Simulation summary

formula & symmetry & method & result \\
\hline
La$_6$Ge$_2$SiSe$_3$ & C2/m & r2SCAN+rVV10 & interband ε2 (0.5 eV) 20; interband ε2 (0.75 eV) 15; interband ε2 (1 eV) 13; interband ε2 (1.25 eV) 12; interband ε2 (1.5 eV) 11; interband ε2 (2 eV) 7.5 \\
Li3Ba2USe6 & C2/m & r2SCAN+rVV10 & computed least direct gap 1.46 eV; computed band gap with spin-orbit coupling 1.23 eV \\
Rb4Nd3ErO8 & R-3m & r2SCAN meta-GGA & volume 18.3 Å³ per atom \\
Rb$_3$Mg$_2$NpS$_6$ & C2/m & r2SCAN+rVV10 & distance to the next valence band of its spin 0.13 eV \\